We ran r²SCAN on FeB₂ (space group Pnma, orthorhombic) and found that its net spin moment is 0.00 μ_B/atom.
When IrSb₂ (space group P2₁/c, monoclinic) is calculated with HSE06, the net spin moment is 0.00 μ_B/atom.
We ran HSE06 on Fe₃Li₂F₈ (space group P1̄, triclinic) and found that its net spin moment is 0.31 μ_B/atom.
We ran HSE06+D3 on TlLaI (space group R-3m) and found that its net spin moment is 0.00 μ_B/atom.